DFT results

Calculations on Sn₃GeO₈ (C2/m, monoclinic) ((010) biaxial strain, ε∥ = +4.5%, ε⊥ = 0) with rigid-ion Morse (force field) yield an energy difference ΔE with respect to the unstrained lattice of 63.74 meV/atom and a half-trace of the in-plane stress tensor (compression negative) of 17.54 GPa. Calculations on ZrCrN₂ (P4/mmm, tetragonal) (+2.25% isotropic strain within the (001) plane) with PET-OMat-S (machine-learned potential) yield an energy difference ΔE with respect to the unstrained lattice of 13.90 meV/atom and a half-trace of the in-plane stress tensor (compression negative) of 8.436 GPa. Calculations on Ta₂VN₃ (P6̄, hexagonal) ((0001) biaxial strain, ε∥ = -2.25%, ε⊥ = 0) with LDA yield an energy difference ΔE with respect to the unstrained lattice of 27.40 meV/atom and a half-trace of the in-plane stress tensor (compression negative) of -19.52 GPa. With PBEsol, we obtain for Cu2InAlSe4 (I-4) (+1.5% uniaxial strain along [100]) an energy difference ΔE with respect to the unstrained lattice of 0.684 meV/atom and a uniaxial tensile stress (negative in compression) of 0.678 GPa. Calculations on BaSrMn₂O₆ (P6̄m2, hexagonal) (-1.2% [11̄00] uniaxial strain) with MACE-MPA-0 (machine-learned potential) (remark: not the ground state) yield an energy difference ΔE with respect to the unstrained lattice of 0.842 meV/atom and a uniaxial tensile stress (negative in compression) of -1.643 GPa. With PET-OMat-S (machine-learned potential), we obtain for sinoite (Si₂N₂O) (+2.4% [010] uniaxial strain, lateral dimensions fixed) an energy difference ΔE with respect to the unstrained lattice of 5.353 meV/atom and a uniaxial tensile stress (negative in compression) of 5.888 GPa. Calculations on TiMoCoAl (Pmmm, orthorhombic) (+1.5% isotropic strain within the (010) plane) with PET-OMat-S (machine-learned potential) yield an energy difference ΔE with respect to the unstrained lattice of 4.907 meV/atom and a half-trace of the in-plane stress tensor (compression negative) of 3.720 GPa. Calculations on cobalt blue (CoAl₂O₄) (-3.6% [110] uniaxial strain, lateral dimensions fixed) with rigid-ion Morse (force field) yield an energy difference ΔE with respect to the unstrained lattice of 14.03 meV/atom and a uniaxial tensile stress (negative in compression) of -13.76 GPa. Calculations on Pb₃ZrTi₂O₉ (Pmm2, orthorhombic) ((100) biaxial strain, ε∥ = +2%, ε⊥ = 0) with r2SCAN yield an energy difference ΔE with respect to the unstrained lattice of 6.754 meV/atom and a half-trace of the in-plane stress tensor (compression negative) of 4.126 GPa. With PBE, we obtain for ZrTiO₄ (I4̄m2, tetragonal) (+1.6% isotropic strain within the (001) plane) an energy difference ΔE with respect to the unstrained lattice of 4.930 meV/atom and a half-trace of the in-plane stress tensor (compression negative) of 3.931 GPa. With PBEsol, we obtain for SnGe5Si10 (P1) (-3.6% uniaxial strain along [010], other dimensions held) (remark: doubtful) an energy difference ΔE with respect to the unstrained lattice of 15.02 meV/atom. Calculations on Ge₇C (C2/m, monoclinic) ((001) biaxial strain, ε∥ = +2.25%, ε⊥ = 0) with PET-OMAD-S (machine-learned potential) yield an energy difference ΔE with respect to the unstrained lattice of 11.17 meV/atom and a half-trace of the in-plane stress tensor (compression negative) of 3.862 GPa.